| Compound | Case | Theory | Remark | Vertical position of Sc above the clean surface's outermost atoms [Å] | Displacement Δr of Sc from its nominal lattice site [Å] | d_min(Sc–Ni) [Å] | d_min(Sc–Si) [Å] | Bader charge on Sc [e] | Maximum host-atom displacement [Å] |
|---|---|---|---|---|---|---|---|---|---|
| Sc in place of one Ni atom 0.7 Å below the Ni-terminated δ-Ni2Si(100) surface | axes b < a < c, Sc relaxes off the site | rev-vdW-DF2 | run without spin, though it may be magnetic | 0.49 | 1.17 | 2.54 | 2.61 | 1.33 | 0.25 |